Simulation summary

We ran r2SCAN+U on Mg1 Mn1 O6 Sc2 (R-3) and found that its in-plane electron effective mass m*_ab is 9.8 m_0 and its m_e*[001] is 1.9 m_0. When C24H24MnN6O8S2 (P-1) is calculated with r2SCAN+rVV10, the electron effective mass m_e* at 12° to [101] is 4.0 m_0, the electron effective mass m_e* at 30° to [1−10] is 12 m_0 and the electron effective mass m_e* at 6° to [110] is 15 m_0. We ran r2SCAN+U on α-PbO2-type manganese(II) fluoride and found that its m_e*[001] is 0.52 m_0, its electron effective mass along b is 0.52 m_0 and its m_e*[100] is 0.53 m_0. When Ba3IrO6 (C2/m) is calculated with r2SCAN meta-GGA, the electron effective mass along b is 0.94 m_0, the m_e*[001] is 1.5 m_0 and the electron effective mass perpendicular to the bc plane is 24 m_0. When BaFe2S3 (Pm) is calculated with r2SCAN meta-GGA, the CB effective mass m_e* at 11° from the a* direction is 15 m_0, the electron effective mass along a direction 11° from [001] is 24 m_0 and the electron effective mass along b is 28 m_0. We ran r2SCAN+rVV10 on Ba2 Se4 Zr1 (I4/mmm) and found that its in-plane electron effective mass m*_ab is 0.17 m_0. When Br6 Dy1 Ge1 Rb1 (P312) is calculated with r2SCAN+rVV10, the in-plane electron effective mass m*_ab is 1.4 m_0 and the m_e*[001] is 1.5 m_0. We ran r2SCAN meta-GGA on Ba1 Np1 O6 Ta1 (P-31c) and found that its in-plane electron effective mass m*_ab is 3.9 m_0. When CuInHfSe4 (Imma) is calculated with r2SCAN meta-GGA, the m_e*[100] is 0.20 m_0, the electron effective mass along b is 0.33 m_0 and the m_e*[001] is 0.54 m_0. We ran r2SCAN+rVV10 on C14H10BrF3O4 (P-1) and found that its m_e*[100] is 10 m_0. When Cs1 I3 K1 Li1 (Cmcm) is calculated with r2SCAN+rVV10, the m_e*[100] is 0.33 m_0, the m_e*[001] is 0.36 m_0 and the electron effective mass along b is 0.37 m_0. We ran r2SCAN meta-GGA on Cs3 O9 Pa1 U2 (P-3m1) and found that its in-plane electron effective mass m*_ab is 4.4 m_0 and its m_e*[001] is 5.8 m_0. When NbBr5 (niobium pentabromide) (P-1) is calculated with r2SCAN+rVV10, the electron effective mass along a direction 11° from the reciprocal axis c* is 2.7 m_0, the electron effective mass at 7° from the a axis is 6.7 m_0 and the electron effective mass m_e* at 27° to [110] is 14 m_0. We ran r2SCAN+rVV10 on BaGaAlSe4 (P4/nbm) and found that its in-plane electron effective mass m*_ab is 0.43 m_0 and its m_e*[001] is 0.24 m_0. We ran r2SCAN+rVV10 on C22H24La2O16 (P-1) and found that its m_e*[100] is 4.1 m_0 and its electron effective mass along a direction 11° from the reciprocal axis c* is 40 m_0. When Bi2 Mg1 Mn1 O6 (P21/c) is calculated with r2SCAN+U, the electron effective mass along b is 0.88 m_0, the electron effective mass at 10° from the a axis is 0.92 m_0 and the electron effective mass along a direction 10° from the reciprocal axis c* is 1.3 m_0. We ran r2SCAN meta-GGA on B2 Cu2 O6 Zn1 (P21/c) and found that its electron effective mass along b is 9.4 m_0 and its electron effective mass m_e* at 18° to [101] is 12 m_0. We ran r2SCAN meta-GGA on Ho1 Na2 S4 Y1 (P2/m) and found that its electron effective mass along a direction 5° from the reciprocal axis c* is 0.76 m_0 and its electron effective mass perpendicular to that direction is 0.52 m_0. When Hf2 N2 O1 (C2) is calculated with r2SCAN meta-GGA, the electron effective mass at 8° from the a axis is 0.99 m_0, the electron effective mass along b is 2.1 m_0 and the electron effective mass along a direction 8° from the reciprocal axis c* is 2.8 m_0. When Cs1 Lu1 Te2 (P63/mmc) is calculated with r2SCAN+rVV10, the in-plane electron effective mass m*_ab is 0.40 m_0 and the m_e*[001] is 0.56 m_0. When K3Dy2TmO6 (C2/m) is calculated with r2SCAN meta-GGA, the electron effective mass m_e* at 11° to [101] is 0.66 m_0 and the electron effective mass perpendicular to that direction is 0.67 m_0. When Cl8 Pb2 Sn1 Sr1 (Pmmm) is calculated with r2SCAN+rVV10, the m_e*[001] is 0.36 m_0, the m_e*[100] is 0.36 m_0 and the electron effective mass along b is 0.97 m_0. We ran r2SCAN+rVV10 on ordered W0.5Mo0.5Se1.5S0.5 (P3m1) and found that its in-plane electron effective mass m*_ab is 0.29 m_0. We ran r2SCAN meta-GGA on KCuScF6 (C2) and found that its electron effective mass m_e* at 3° to [101] is 46 m_0 and its electron effective mass along b is 46 m_0. We ran r2SCAN+U on Cr1 Ge2 Li1 O6 (C2/c) and found that its electron effective mass at 5° from the a axis is 1.4 m_0, its electron effective mass along b is 2.0 m_0 and its electron effective mass along a direction 5° from the reciprocal axis c* is 5.8 m_0. When Ir1 Li1 Ni1 O4 (Imma) is calculated with r2SCAN+U, the m_e*[001] is 0.23 m_0, the m_e*[100] is 1.8 m_0 and the electron effective mass along b is 9.1 m_0. When Ac1 N6 Tm1 W2 (C2/c) is calculated with r2SCAN meta-GGA, the electron effective mass m_e* at 20° to [10−1] is 2.0 m_0, the electron effective mass along b is 2.5 m_0 and the electron effective mass m_e* at 11° to [101] is 3.5 m_0. When O12 Pu1 Rb2 U3 (R-3m) is calculated with r2SCAN meta-GGA, the in-plane electron effective mass m*_ab is 15 m_0. We ran r2SCAN meta-GGA on B3 K1 O6 Zn1 (P-1) and found that its electron effective mass m_e* at 19° to [1−10] is 0.49 m_0, its electron effective mass m_e* at 11° to [01−1] is 0.65 m_0 and its electron effective mass m_e* at 10° to [111] is 0.68 m_0. When Au1 Rh1 S2 (R-3m) is calculated with r2SCAN meta-GGA, the in-plane electron effective mass m*_ab is 0.45 m_0 and the m_e*[001] is 0.27 m_0. We ran r2SCAN meta-GGA on Ba3 Ca1 O9 Os2 (P-3m1) and found that its in-plane electron effective mass m*_ab is 1.6 m_0 and its m_e*[001] is 2.0 m_0. We ran r2SCAN+rVV10 on As1 Ir1 S4 (C2/m) and found that its CB effective mass m_e* at 3° from the a* direction is 1.1 m_0 and its electron effective mass perpendicular to that direction is 0.18 m_0.